DFT results

With r2SCAN+rVV10, we obtain for monoclinic BaCaPtO3 (space group C2/m) a direction-averaged hole mass mh (harmonic mean) of 1.636 m_e.